Simulation summary

rutile (TiO$_2$), Tc atom occupying a Ti lattice site (Tc$_{\mathrm{Ti}}$), charge +1, spin 1, about C2 symmetry, nucleus: Ti with 6 O at 1.91 to 2.07 Å, 3.63 Å from the atom with the most spin, mean of 2 alike by HSE06 hybrid DFT (remark: hardly checked against measurements for such a metal) → ⁴⁷Ti principal hyperfine coupling constant (smallest in magnitude) -1.39 MHz, ⁴⁷Ti principal hyperfine coupling constant (intermediate in magnitude) -1.41 MHz, largest-magnitude principal value of the ⁴⁷Ti hyperfine tensor -2.24 MHz, core spin-polarisation contribution to the ⁴⁷Ti Fermi contact term 0.29 MHz